{"compound": "amorphous indium gallium zinc oxide with an atomic ratio of In:Ga:Zn = 5:1:6", "system": "O atom (bonded to 1 In and 3 Zn at 1.91 to 2.06 Å), no defects, quench #5", "method": "r²SCAN with semicore states", "remark": "such values missed their lab check; a learned potential made the glass", "¹⁷O quadrupolar coupling constant C_Q [MHz]": -2.13}
{"compound": "a 5-atom Ni cluster on Ir(111)", "system": "lowest form found, unreacted with the surface", "method": "r²SCAN+rVV10", "remark": "this method missed its lab check", "Eb = [n E_adatom/slab − E_cluster/slab − (n − 1) E_slab]/n [eV]": 0.32, "detachment energy of one atom to an isolated adatom [eV]": 0.64, "formation energy per atom relative to the bulk metal [eV]": 0.47, "E_bind per atom, free-atom reference (positive = stable) [eV]": 4.38, "energy required to break up into separate 3- and 2-atom clusters on the surface [eV]": 0.72}
{"compound": "magnesium-doped SiGe (F-43m) with a dopant concentration of 3.7×10²⁰ atoms/cm³ (1.56% of the silicon replaced)", "system": "neutral dopants arranged periodically in an ordered alloy, fixed undoped r2SCAN cell, without spin-orbit interaction", "method": "TASK on r²SCAN geometries", "remark": "not checked against measurements; its carriers are neither clearly free nor bound", "magnetic moment per dopant atom [μB]": 0.20, "local magnetization on Mg [μB]": 0.01, "magnetic moment on the nearest neighbors of Mg [μB]": 0.05}
{"compound": "interstitial O near the interface of HfO₂/SiO₂ on Si(110)", "system": "0.4 Å into Si from interface 1, upper Si(110)/SiO₂ interface, 2 Si bonds at q = 0, 2 Si bonds at q = -2", "method": "HISS", "remark": "one site in one model; shallow levels aren't counted", "thermodynamically stable charge state across the entire band gap of Si [e]": 0.00}
{"compound": "CH₃CH₂OH* on PF₃-precovered Mo(110), 3.6 PF₃ nm⁻²", "system": "slab area 1.12 × 10⁻¹⁴ cm² per cell", "method": "r²SCAN+rVV10//rev-vdW-DF2", "remark": "the same calculation in rev-vdW-DF2 missed its lab check on clean surfaces", "adsorption energy, with more negative values meaning stronger binding [eV]": -1.29, "change in adsorption energy relative to the clean surface (positive = weaker binding) [eV]": -0.21}
{"compound": "bare cubic TaN(100), distorted", "system": "surface N atom (bonded to 5 Ta, and to Ta of the adsorbate; 0.6 Å below the adsorbate-free surface's top heavy atom) beside intact adsorbed TaCl5, coverage 0.65 per nm²", "method": "r²SCAN ΔSCF on r²SCAN+rVV10 geometries", "remark": "its lab check passed, but had no case like this; the thin slab distorts; the surface is metastable, as it has a lower form; the slab is probably too thin, so it may be 0.4 eV off", "N 1s core-level binding energy (CLBE, Fermi-level reference, aligned to one measured peak) [eV]": 398.01, "ΔEB(N 1s) relative to the substrate line [eV]": -0.42, "initial-state term of ΔEB(N 1s) relative to the substrate line [eV]": -0.45, "N 1s final-state shift vs. the substrate line [eV]": 0.03}
{"compound": "clean (101) facet of anatase-phase TiO₂", "system": "ordered monolayer of the thiol C6HF5S (R-SH → RS* + H*, R = pentafluorophenyl, H* on a surface anion), 2-molecule cell, 2.07 molecules/nm²", "method": "r²SCAN+rVV10 on rev-vdW-DF2 geometries", "remark": "this kind of calculation missed its lab check; such changes were mostly too negative", "work function shift relative to the uncoated surface, from the vacuum potential step in the absence of band bending [eV]": 0.45}
{"compound": "amorphous indium gallium zinc oxide with an atomic ratio of In:Ga:Zn = 4:2:3", "system": "Zn atom (neighbours O at 1.96, 1.97, 1.97 and 1.98 Å; nearest metal Ga at 3.04 Å; 4.7 Å from the defect) at an O vacancy holding one H (charge 0; as H on metal; the missing O was bonded to 2 In and 2 Zn; nearest metals In at 1.9 Å, Zn at 2.2 Å, In at 2.3 Å, Zn at 2.3 Å and In at 3.3 Å)", "method": "HSE06 on r²SCAN geometries", "remark": "a learned potential made the glass; this form is never the stable one in HSE06", "s-projected atomic spin population (PAW sphere) [electrons]": 0.002, "p-orbital spin population in the atom's PAW sphere [electrons]": 0.002, "local d spin magnetization in the PAW sphere [electrons]": 0.002}
{"compound": "N(Si)2 dangling-bond defect near the interfaces of Si₃N₄ with the polar faces of Al₀.₂₅Ga₀.₇₅N", "system": "2.7 Å into the amorphous Si3N4 from interface 1, the metal face, (0001), of Al0.25Ga0.75N against Si3N4, total charge 0, reaction: N• + H2 → N-H + H", "method": "HISS", "remark": "one path at one site in one model; the dangling bond's spin starts on another atom; not checked against measurements", "reaction energy from isolated reactants to isolated products [eV]": -0.38}
{"compound": "Ge", "system": "N–Si complex (N_Ge–Si_Ge), at the measured lattice, charge 0, spin 1/2, about Cs symmetry, nucleus: Si with 1 N at 1.80 Å and 3 Ge at 2.42 to 2.50 Å, part of the defect, 3.8 Å from the atom with the most spin", "method": "HSE", "remark": "the isotropic part lacks core polarization", "Fermi-contact hyperfine coupling a for silicon-29 [MHz]": 2.09, "axial spin-dipolar term b of the ²⁹Si A-tensor (A∥ = a_iso + 2b) [MHz]": -0.84}
{"compound": "aqueous-phase scission of the silicon–germanium bond in Si(OH)₃-Ge(GeH₃)₃ (a molecular model for SiGe) by the F⁻ ion", "system": "1 M etchant, 3 more waters treated explicitly, associative channel", "method": "r²SCAN-D4/SMD//B3LYP-D4", "remark": "this method missed its lab check", "Gibbs free energy of the product complex relative to the separated reactants at 25 °C [kJ mol⁻¹]": -62.0}
{"compound": "the aqueous oxidation of the Si-Si bond of SiHF-Si on an edge of a ten-atom cage cut from silicon and capped with H, as on a (100) face (a cluster model of silicon) by H2O2 with HF", "system": "3 further explicit waters, etchant at 1 mol/L, its parts already together, multistep oxidation", "method": "ωB97M-V/C-PCM//B3LYP-D4", "remark": "this method missed its lab check", "Gibbs free energy barrier at 25 °C (largest rise from the reactants or any preceding minimum) [kJ mol⁻¹]": 82.7, "log10 of the pseudo-first-order Eyring rate constant per bond in s⁻¹ at 25 °C and 1 mol/L preassociated etchant": -1.7}
{"compound": "oxygen-vacancy–sulfur complex near the interface of an amorphous HfO₂ film on amorphous In₂O₃", "system": "0.6 Å from interface 1 on the amorphous In₂O₃ side", "method": "HISS", "remark": "one site in one model; a metastable level in HSE06; includes a wider rearrangement of the stack; its depth differs with its charge; the same calculation in HSE06 missed its lab check", "thermodynamic transition level ε(+1/0) relative to the valence band maximum of amorphous In₂O₃ [eV]": 1.47}
{"compound": "SiHCl3 adsorbed on Si-terminated CoSi2(111) precovered with 2.7 Me-amd per nm²", "system": "1.49 nm² cell, Me-amd: N,N'-dimethylacetamidinate", "method": "rev-vdW-DF2", "remark": "the layer has a lower arrangement that the search missed", "net Bader charge of the adsorbate [e]": -0.04, "adsorption-induced work function change [eV]": 0.15, "top harmonic vibrational frequency of the adsorbed species [cm^-1]": 2206}
{"compound": "oxidation of the Ge-Ge bond in the Ge(GeH₃)(SiH₃)(OH)-GeH₃ cluster (a model for SiGe) by CH3C(O)OOH in aqueous medium", "system": "one-step oxidation, [etchant] = 1 M, 3 extra explicit H2O", "method": "LC-ωPBE-D3(BJ)/SMD//B3LYP-D4", "remark": "this method missed its lab check; ωB97M-V's barriers for Ge and SiGe are far above those from measured etch rates", "Gibbs free energy barrier at 25 °C (largest rise from the reactants or any preceding minimum) [kJ mol⁻¹]": 140.3, "log10(k_Eyring/s⁻¹) per bond at 25 °C with 1 mol/L etchant": -11.8}
{"compound": "aqueous cleavage of the Zn-O bond of Zn(OH)(H₂O)₂-OGa(OH)₂(H₂O) (a cluster model of an oxide of In, Ga, Zn or Sn, such as IGZO or ITO) by oxalic acid", "system": "3 additional explicit H₂O, etchant at 1 mol L⁻¹, path starting with binding of the new group at the metal center", "method": "LC-ωPBE-D3(BJ)/SMD//B3LYP-D4", "remark": "this method missed its lab check; the metal has fewer neighbors than in many solids, so may react far more easily than its film; the metal may hold too few waters; ωB97M-V's barriers on metals are below measured ones; forms with a further bridge, which can be much lower, were left out", "Gibbs free energy barrier at 25 °C (largest rise from the reactants or any preceding minimum) [kJ mol⁻¹]": 30.5, "log10(k_Eyring/s⁻¹) per bond at 25 °C with 1 mol/L etchant": 7.4}
{"compound": "SnF₄(001)", "system": "reaction Sn(OH)3* + F* + H2O(g) → Sn(OH)4* + HF(g) at a top Sn atom (originally bonded to 6 F), periodic surface cell, 1.65 nm² in area", "method": "ωB97M-V//r²SCAN+rVV10", "remark": "not checked against measurements; a state is an ion pair, not a neutral adsorbed molecule", "reaction energy of the ligand uptake step [eV]": 0.01}
{"compound": "interstitial H in amorphous In-Sn-Zn oxide (In:Sn:Zn = 4:1:1)", "system": "Fermi level at the conduction band minimum, against ½H2", "method": "HSE06 (relaxed in HSE06)", "remark": "a learned potential made the glass; not checked against measurements", "formation energy standard deviation among defect sites, charge +1 [eV]": 0.25, "site-to-site standard deviation of the defect formation energy (q = -1, hydride only for q = -1) [eV]": 0.34}
{"compound": "a-SiO₂ with 4.1 surface OH sites per nm²", "system": "band of the antisymmetric C-H stretch of CH3 bonded to O (6 modes per cell) at the reacting site before the step O-H* + O-Hf(OMe)3* → (O)2Hf(OMe)2* + MeOH (earlier: Hf(OMe)4 monomer binds at O-H and loses OMe as MeOH), computational cell 1.5 nm² in area", "method": "rev-vdW-DF2", "remark": "such values missed their lab check in r2SCAN+rVV10; one small patch, and a learned potential made the glass", "intensity-weighted mean harmonic frequency [cm^-1]": 2970}
{"compound": "the gas-phase protolysis SiH2Cl2 + CH3SH → SiHCl2SCH3 + H2", "method": "ωB97X-D3(BJ)", "r_Si–S (new bond in product 1) [Å]": 2.09, "Mayer bond index for the Si-S bond formed in the first product": 1.24, "Hirshfeld charge of Si in the first product [e]": 0.31, "new H-H bond length (product 2) [Å]": 0.76, "bond order (Mayer) of the H-H bond created in the second product": 1.00}
{"compound": "SiO₂ on the polar planes of Al₀.₂₅Ga₀.₇₅N", "system": "Ga atom (bonded to 1 O at 1.90 Å and 3 N at 1.91 to 1.94 Å; bonded to the added O; 1.4 Å into the Al0.25Ga0.75N from the interface at the N face (000-1) of Al0.25Ga0.75N) at an N dangling bond (backed by two Ga and one Al) with O in place of the N (charge 0; 1.1 Å into the Al0.25Ga0.75N from the interface at the N face (000-1) of Al0.25Ga0.75N) in a stack", "method": "PBEsol ΔSCF on HSE06 geometries", "remark": "atoms' shifts narrowly missed their lab check; one small model of the interface", "EB(Ga 2p, with defect) − EB(Ga 2p, same atom without defect) [eV]": 0.25, "initial-state part of the defect-induced Ga 2p BE shift (same atom, with vs. without the defect) [eV]": 0.13, "final-state relaxation contribution to the Ga 2p BE shift vs. the same atom with no defect [eV]": 0.12}
{"compound": "the reaction Ti(CH3)2Cp2* → Ti(CH2)(CH3)Cp2* + H* on N/Ti-terminated TiN(100)", "method": "harmonic transition-state theory on rev-vdW-DF2", "remark": "this method missed its lab check on barriers", "log10(k1/s⁻¹), forward step, T = 200 °C": -0.2, "log10(k1/s⁻¹), forward step, T = 300 °C": 1.8, "log10(k1/s⁻¹), forward step, T = 400 °C": 3.2, "log10 of the reverse reaction rate per site in s⁻¹ at unit coverages and 300 °C": 9.7, "log10 of the reactive sticking coefficient at 300 °C": -8.2}
{"compound": "alpha-Al2O3", "space_group": "R-3c", "system": "C on O's site next to interstitial Cu, charge +1, spin 1, about C1 symmetry, nucleus: Al with 5 O at 1.84 to 2.04 Å and 1 C at 2.02 Å, 2.02 Å from the atom with the most spin", "method": "PBEsol on HSE06 geometries", "²⁷Al quadrupolar coupling constant [MHz]": -8.72, "integrated spin magnetization in the atom's Voronoi volume [electrons]": 0.031}
{"compound": "SiBr₃N(CH₃)₂* → SiBr₂N(CH₃)₂* + Br* on the Si-terminated Mo₅Si₃(110) surface", "method": "harmonic transition-state theory on optB88-vdW//rev-vdW-DF2", "remark": "the same calculation in rev-vdW-DF2 missed its lab check on barriers", "log10(k1/s⁻¹), forward step, T = 200 °C": 8.3, "log10(k1/s⁻¹), forward step, T = 300 °C": 9.0, "log10(k1/s⁻¹), forward step, T = 400 °C": 9.5, "log10 of the reverse reaction rate per site in s⁻¹ at unit coverages and 300 °C": -5.4, "log10 of the reactive sticking coefficient at 300 °C": -2.4}